Calculated properties

At the dielectric-dependent range-separated hybrid r2SCAN level, F adatom on a freestanding 2H-MoTe$_2$ monolayer shows a most stable charge with Fermi level in mid gap of -1 e, a highest stable charge of 1 e and a lowest stable charge of -1 e.

At the HSE level, Ni on Mo's site in free-standing monolayer 2H-MoSe2 shows a most stable charge with Fermi level in mid gap of 0.00 e, a highest stable charge of 1 e and a lowest stable charge of -1 e.

According to r2SCAN+rVV10, the in-layer Se interstitial defect in free-standing ML 2H-WSe$_2$ has a most stable charge with Fermi level in mid gap of 0.00 e.

At the dielectric-dependent range-separated hybrid r2SCAN level, the S vacancy in free-standing monolayer 2H-WS$_2$ under 2% biaxial tensile strain shows a most stable charge with Fermi level in mid gap of 0.00 e, a highest stable charge of 0.00 e and a lowest stable charge of -1 e.